Computed values

At the r²SCAN level, wurtzite GaN with Mg on 4.17% of the cation sites and Hf on 4.17% of the cation sites (stress-free, one quasi-random Ga44Mg2Hf2N48 cell, uniform polarization reversal through the layered hexagonal structure) (remark: not checked against measurements) shows a switching barrier of 423.5 meV per formula unit, an energy of the reversed state relative to the start, with the dopants left in place of 0.9 meV per formula unit and a spontaneous polarization (half the charge switched along c) of 130.6 μC/cm². According to r²SCAN, an O atom (bonded to 1 In, 1 Ga and 2 Zn; 3.06 Å from the defect) at interstitial H (charge +1; as a hydroxyl; nearest metals In at 2.6 Å, Zn at 2.6 Å, In at 2.6 Å, Ga at 2.7 Å and Zn at 2.9 Å) in amorphous InGaZnO4 (cooled at 3 K/ps) (remark: such values missed their lab check; a learned potential made the glass; includes a lasting rearrangement of the glass) has a quadrupole coupling C_Q of ¹⁷O of 3.07 MHz and a field-gradient asymmetry η of 0.56. According to scalar-relativistic ωB97M-V, the Co–Os pair (neutral atoms, isolated) (state: lowest found, energy reference: free atoms) (remark: not checked against measurements; lacks spin-orbit coupling, which matters here) has an interaction energy (1.6 Å apart) of 5.355 eV, an interaction energy (1.8 Å apart) of 0.777 eV and an interaction energy (2 Å apart) of -0.731 eV. At the r²SCAN level, Bi on Al's site in zinc-blende AlAs in F-43m shows a distance from the Bi atom to its nearest neighbour, As (charge +2) of 2.68 Å and a displacement of the Bi atom from the lattice site (charge +2) of 0.10 Å. According to r2SCAN with HSE06 band edges, interstitial Au in alpha-Si3N4 in P31c (remark: a lower state may be missing; a further charge may be stable) has a highest stable charge of 1 e. According to r2SCAN+rVV10, HfCl4 adsorbed on Ru(0001), with a quarter layer of O in hcp hollows (2×2) (1.01 nm² cell) (remark: not checked against measurements) has a molecular adsorption energy (negative if bound) of -2.82 eV. According to r2SCAN+rVV10, the etch step (*Ge)(*GeH)(*Si)SiH + H(g) → (*Ge)(*Si)SiH2 + *GeH• (H• breaking the Si-Ge dimer bond, from the Si side) on Si0.5Ge0.5(100)-(2×1), with one H on each dimer atom (at a site where one Si atom starts bonded to H at 1.49, Si at 2.36, Ge at 2.40, Ge at 2.45 Å, 1.22 nm² cell) (remark: one random arrangement of the alloy) has a zero-point correction to the reaction energy (from the separated reactants to the product) of 0.18 eV. At the LC-ωPBE-D3(BJ)/SMD//B3LYP-D4 with no outer waters level, the aqueous conversion of [Fe(C6H5O2)(H2O)4]²⁺ (octahedral, sextet, ligand bound by 1 phenolic O and 1 phenolic OH, protonated at coordinated phenolic O) to [Fe(C6H5O2)(H2O)5]²⁺ (octahedral, sextet, ligand bound by 1 phenolic O, protonated at phenolic O) (balanced by liquid water; ligand, in any protonation state: catecholate) (remark: not checked against measurements; a ligand is largely a radical, so the oxidation state is only formal) shows a standard Gibbs energy change at 25 °C of 18.0 kJ/mol. According to RPBE ΔSCF on r2SCAN+rVV10 geometries, a Br atom (bonded to 2 Ir of the surface; accepting an H bond from O) of reacted HBr (split into Br (on Ir) and H (on O)) on 0.25 ML O(fcc)/Ir(111)-(2×2) (adsorption density 0.98 nm⁻²) (remark: not checked against measurements; other products may be lower) has a core-level Br 3d5/2 binding-energy shift (relative to Br bonded to H in gaseous HBr, after adding the adsorbate-free surface's work function) of -3.06 eV. At the r2SCAN + SOC level, Nb<sub>2</sub>C in P-3m1 (crystal structure from r2SCAN) (remark: the lattice has imaginary phonons at 295 K in one or more functionals) shows a mean Fermi velocity of 4.84 ×10⁵ m/s. At the r2SCAN+rVV10 level, an unsupported 2-cation-layer HfO<sub>2</sub> (-111) slab cleaved from the monoclinic P21/c phase (with 4 adsorbed H<sub>2</sub>O per face in a 44 Å² surface unit cell) (remark: not checked against measurements) shows a surface stress along the cell's 6.69 Å edge (positive if tensile) of 1.35 N/m, a surface stress perpendicular to the cell's 6.69 Å edge (positive if tensile) of 1.41 N/m and a magnitude of the shear surface stress along the cell's 6.69 Å edge of 0.15 N/m. At the rev-vdW-DF2 level, the band of the umbrella of SiH3 bonded to Si (one mode per cell) at the reacting site after the step Si2H6(g) → Si2H5* + H* (at two bonded surface atoms (bare Si and bare Si)) on otherwise H-covered Si(110) (1.3 nm² cell) (remark: the product may have lower forms) shows a harmonic wavenumber of 839 cm-1. At the TASK on r2SCAN geometries level, crystalline InGaZnO<sub>4</sub> (R3m) at a substitutional Zr doping level of 1.4×10²¹/cm³ (In-site fraction 11.1%) (Ga and Zn on separate crystal planes, periodically arranged neutral dopants, cell fixed to the undoped r2SCAN one, spin-orbit interaction omitted) (remark: the same calculation in HSE06 missed its lab check) shows a rise of the absorption edge (undoped host with as many electrons in rigid bands) of 1.265 eV, an optical effective mass (undoped host with as many electrons in rigid bands) of 0.476 m_e and a unscreened plasma energy (undoped host with as many electrons in rigid bands) of 1.99 eV. According to HSE06-D3(BJ)//r2SCAN+rVV10, the etch step *ZnF + HF(g) → *ZnF-F + H (on 1 O) (HF splitting its H-F bond) on fluorinated wurtzite ZnO(0001), with 5.6 bridging F per nm² (O–Zn = 1.93/1.93/1.93/1.98 Å for one O of the site before the step, 1.08 nm² supercell) (remark: not checked against measurements; other bonds change too; the polar slab has an unscreened field) has an energy of the same dissociation (from the separated reactants to its lowest product found, which may be bonded otherwise than in the equation) of -0.82 eV. At the transition-state theory on rev-vdW-DF2//r2SCAN+rVV10 level, the reaction Si2H6(g) + H* → Si2H5* + H2(g) (exchange with a surface group; the molecule's Si atom gives one of its own H atoms to the leaving group, and takes the surface's) at a surface Ge atom on H-terminated Ge(111) (lateral cell area of 1.25 nm²) (remark: not checked against measurements) shows a log10 of the rate of crossing the barrier in s⁻¹ (from the gas at 1 Torr, per free site, 300 °C) of -11.9, a log10 of the rate of crossing the barrier in s⁻¹ (from the gas at 1 Torr, per free site, 400 °C) of -9.4, a log10 of the rate of crossing the barrier in s⁻¹ (from the gas at 1 Torr, per free site, 500 °C) of -7.6, a log10 of the rate constant of crossing the barrier in s⁻¹ (from the adsorbed state, 300 °C) of -3.7 and a log10 of the rate constant of crossing the barrier in s⁻¹ (from the adsorbed state, 400 °C) of -1.1. According to harmonic transition-state theory on r2SCAN+rVV10//rev-vdW-DF2, the reaction NH3* + O* → NH2* + OH* on Si-terminated MnP-type RhSi(011) (axes b < a < c) (remark: the same calculation in rev-vdW-DF2 missed its lab check on barriers) has a log10 of the backward rate constant in s⁻¹ (300 °C, per site at unit coverages) of 1.6. According to binary-encounter-Bethe (BEB) theory on Hartree-Fock orbitals with an ωB97M-V threshold, gaseous Zr(OEt) (name: ethoxozirconium) (remark: not checked against measurements; Hartree-Fock's electronic state may differ from DFT's) has a total electron-impact ionization cross section at 8 eV of 1.32 Å², a total electron-impact ionization cross section at 10 eV of 2.65 Å², a total electron-impact ionization cross section at 12 eV of 3.72 Å², a total electron-impact ionization cross section at 15 eV of 5.15 Å², a total electron-impact ionization cross section at 20 eV of 7.48 Å² and a total electron-impact ionization cross section at 30 eV of 10.4 Å². According to PBEsol + Boltzmann transport with a constant relaxation time, LuCu5 in F-43m (r2SCAN structure) (remark: the same calculation in r2SCAN missed its lab check on Hall coefficients for a constant mean free path) has an ordinary weak-field Hall coefficient at 295 K (negative if electron-like) of 2.79 ×10⁻¹⁰ m³/C. At the r²SCAN level, V<sub>Ru</sub> in Ru<sub>2</sub>Al<sub>3</sub> in I4/mmm (remark: this method missed its lab check on diffusion in compounds; a lower path may exist; uses lower magnetic states in which it wasn't relaxed) shows a migration barrier (along c) of 6.62 eV and an activation energy of diffusion, formation plus migration (along c, stoichiometric crystal at 300 °C) of 8.71 eV. At the transition-state theory on optB88-vdW//r2SCAN+rVV10 level, tricarbonyl(trimethylenemethane)ruthenium adsorbed on disordered RuO<sub>2</sub> on Ru(0001) with an OH density of 3.8 nm⁻² (ruthenium native-oxide model) (1.57 nm² supercell, gas pressure 10 Pa) (remark: not checked against measurements; includes a change of the surface's moments; its electronic state is in doubt; one patch of a glass that a learned potential made; the adsorbed molecule has a nearly broken bond) shows a log10 of the equilibrium fractional coverage by the intact molecule, ignoring reactions (250 °C) of -8.7. According to ωB97M-V/SMD//B3LYP-D4 with 12 explicit outer waters, the aqueous equilibrium [MoO2(O2)(OH)]⁻ + H2O2 ⇌ [MoO(O2)2(OH)(H2O)]⁻ (ligand, in any protonation state: peroxide) (remark: not checked against measurements, and ωB97M-V/SMD's mean absolute error on binding constants is 1.8 log units) has a log10 of the equilibrium constant at 25 °C of 5.3 and a standard Gibbs energy of reaction at 25 °C of -30.1 kJ/mol. According to PBE0-D3(BJ)//ωB97X-D3(BJ), the gas-phase dissociative ionization e⁻ + ZnH(OEt) → Zn(OEt)⁺ + H + 2 e⁻ (remark: not checked against measurements) has a thermochemical threshold energy at 0 K of 11.46 eV. At the PW6B95-D3(BJ)//ωB97X-D3(BJ) level, the gas-phase ligand exchange WCl6 + AlH3 → WHCl5 + AlH2Cl (remark: not checked against measurements; part of the path wasn't followed, so the barrier may be higher) shows a transition-state enthalpy at 298 K (relative to the separated reactants, singlet path) of 5.5 kJ/mol. At the rev-vdW-DF2 level, the reaction Al(N(CH3)2)2(EtCp)* → Al(N(CH3)2)(EtCp)* + N(CH3)2* on Al/Co-terminated CoAl(110) shows a Al-N distance in the transition state (breaking bond) of 2.53 Å, a magnitude of the transition state's imaginary frequency (rigid slab) of 97 cm-1, a net Bader charge on the adsorbate in the transition state of -0.92 e and a zero-point correction to the forward barrier of -0.03 eV. According to ωB97M-V with measured sublimation enthalpies and rev-vdW-DF2's formation energy of the solid, the reaction MoO2Br2(g) + 5 SiH3N(CH3)2(g) → MoSi2(s) + 5 CH3NCH2(g) + SiBr2(g) + 2 SiO(g) + 10 H2(g) (remark: this method missed its lab check) has a reaction enthalpy at 298 K of 6.74 eV. At the optB88-vdW on rev-vdW-DF2 geometries level, an ordered monolayer of the amine C6H7N (R-NH2 → RNH2*, R = phenyl) on clean Cu<sub>2</sub>O(111) surface (remark: not checked against measurements; a non-stoichiometric surface may be more stable; a small difference, which magnifies errors; at one density or more, not every molecule is bonded to the surface; at one density or more, includes a rearrangement of the surface) shows a reaction energy per added molecule (on going from 3.23 to 4.84 per nm², negative if favourable) of -0.7 eV. According to r2SCAN on HSE06 geometries, Ga<sub>Al</sub> in α-Al<sub>2</sub>O<sub>3</sub> in R-3c (charge -1, spin 1/2, about C3 symmetry, nucleus: Al with 6 O at 1.81 to 1.99 Å, 3.67 Å from the atom with the most spin, mean of 3 alike) (remark: this charge is never the stable one; the isotropic part lacks core polarization) has an isotropic ²⁷Al hyperfine coupling a of 9.97 MHz and an axial ²⁷Al hyperfine coupling b (A∥ = a + 2b) of 0.37 MHz. According to r²SCAN, InP in F-43m (under (110)[1-10] shear, all other stress components relaxed) has a true shear stress (at 42% shear strain) of 5.84 GPa, a true shear stress (at 45.5% shear strain) of 5.98 GPa, a true shear stress (at 49% shear strain) of 6.03 GPa, a true shear stress (at 52.5% shear strain) of 5.96 GPa and a true shear stress (at 56% shear strain) of 5.47 GPa. According to HSE06, Ti adatom on free-standing monolayer SnO (remark: the same atoms are lower as another defect; not checked against measurements) has a formation energy when neutral (from hcp Ti) of 1.54 eV. At the r²SCAN level, substitutional Ru at the Al site of the Σ5 (310)[001] symmetric tilt grain boundary in CsCl-type NiAl (solute on the Al site 1.3 Å away from the interface plane, boundary area of 0.78 nm² per solute atom) (remark: not checked against measurements) shows a segregation energy from a substitutional site in bulk NiAl (negative if bound) of -0.65 eV. According to transition-state theory on PBE0-D3(BJ) with Lindemann falloff, the gas-phase reaction Sc(Me-amd)3 → Sc(Me-amd)2(CH3) + CH3NCNCH3 (Me-amd: N,N'-dimethylacetamidinate) (remark: the same calculation in ωB97M-V missed its lab check on main-group rates; the saddle lies below the separated products; a bond opens before this saddle, over an unknown barrier) has a log10 of an upper bound on the rate constant in s⁻¹ (300 °C, in 100 Pa of N2) of -9.2. According to HISS, an O vacancy with added Cl near the interface of amorphous Al2O3 on bixbyite In2O3(001) (1.2 Å into the amorphous Al2O3 from interface 1) (remark: one site in one model; a lower structure may be missing; not checked against measurements) has a passivation reaction energy (negative if exothermic) exchanging atoms with Cl2 molecules (Fermi level at mid-gap of bixbyite In2O3) of -0.42 eV and a passivation reaction energy (negative if exothermic) from HCl, releasing 1/2 H2 (Fermi level at mid-gap of bixbyite In2O3) of 0.60 eV.